Calculations on interstitial C in wurtzite AlN in P63mc (net spin 0 μB at charge +2 and 1 μB at charge +1, in a metastable form at charge +2) with HSE06 (remark: such values missed their lab check) yield a ΔE_rel at q = +2, initial geometry q = +1 of 1.37 eV and a ΔE_rel at q = +1, initial geometry q = +2 of 1.49 eV. With r²SCAN, we obtain for O at the Rh(111)/Ti(0001) coincidence interface (site: most stable interstitial, area per solute: 1.00 nm², matched surface cells: 16:13, rotation: 13.9°, Ti strain: 1.6% and 1.6%) (remark: not checked against measurements; an idealized interface, with no sites tried inside the Ti; a lower structure may exist) an energy change on moving the solute from an interstitial site in bulk Rh to the segregation site of -5.73 eV. Calculations on a Ga atom (bonded to 5 O at 1.86 to 2.06 Å) in amorphous multicomponent oxide with In, Ga and Zn cations in a mole ratio of 1:2:1 (no defects, quench #1) with r²SCAN with semicore states (remark: such values missed their lab check; a learned potential made the glass) yield a ⁷¹Ga quadrupolar coupling constant C_Q of -12.3 MHz. With r²SCAN+rVV10 with PBEsol's Born charges and ε∞, we obtain for rutile TiO2 with 1 Ge for Ti in 8 formula units ((110) film clamped to the lattice of RuO2, space group Cm, the ideal rutile cell's axes a ≤ b, single domain at 0 K and fixed strain) (remark: this method missed its lab check; for one orientation of the dopants; the cell is polar, so this may be a frozen ferroelectric's response; r2SCAN+rVV10 missed a lab check of how strain shifts anatase's soft mode; undoped rutile TiO2 comes out much too soft) a P_ind normal to the film (E = 1 MV/cm, softer sense) of 14.85 μC cm⁻² and a dielectric energy storage density under 1 MV/cm perpendicular to the film for the softer field sign of 5.66 J/cm³. Calculations on F_O in amorphous In-Zn oxide (In:Zn = 1:3) (O site with initial bond lengths O–Zn 1.96, 1.96, 1.99 Å and O–In 2.18 Å, Fermi level at the CBM, chemical potentials from ½F2 and ½O2) with DD-PBE0 (remark: a learned potential made the glass; not checked against measurements; one site in one model; may include the glass's own relaxation) yield an E_f (q = +1) of -0.92 eV and an E_f (q = -1) of 1.60 eV. With HSE06, we obtain for Hf5CuSb3 in P63/mcm (r2SCAN-relaxed structure) an average Fermi velocity of 5.13 ×10⁵ m/s. Calculations on gaseous ZnEt(NEtMe)⁺ (doublet, cation of: ethyl(ethylmethylamido)zinc) with ωB97X-D3(BJ) yield a zero-point vibrational energy (ZPVE) of 4.744 eV. Calculations on Mo(C6H6)2 adsorbed on a full inhibitor layer of (dimethylamino)trimethylsilane (bound by SiMe3(NMe2) → SiC5H14N* + ½ H2; 2.0 per nm²), less one molecule per cell, on bare W(110) surface (in-plane cell area 1.48 nm²) with transition-state theory on rev-vdW-DF2//r²SCAN+rVV10 (remark: not checked against measurements; a structure isn't fully relaxed; with estimated vibrations) yield an Arrhenius activation energy Ea,des for desorption of the intact molecule, T = 250 °C of 3.28 eV, a log10 k_des (k_des in s⁻¹) for desorption of the intact molecule at 150 °C of -21.5, a log10 k_des (k_des in s⁻¹) for desorption of the intact molecule at 250 °C of -14.0 and a log10 k_des (k_des in s⁻¹) for desorption of the intact molecule at 350 °C of -8.9.